| crystal | space group | system | method | result |
|---|---|---|---|---|
| lithium formate monohydrate (LiCH3O3) | - | - | r2SCAN+D4 | mean electron effective mass 2.98 electron masses |
| ordered Mg0.25Zn0.75O | Amm2 | - | DFT-PBEsol | volume 11.8 Å³ per atom |
| ordered In0.5Ga0.5S | P3m1 | same cell size and shape as InGaSe2 | r2SCAN+D3(BJ) | mean distance to the nearest neighbour 2.479 Å; mean distance from the S site to its 3 nearest neighbours 2.479 Å |
| SnSrBr4 | P4/nmm | - | PBE0@PBE | calculated band gap 4.11 eV |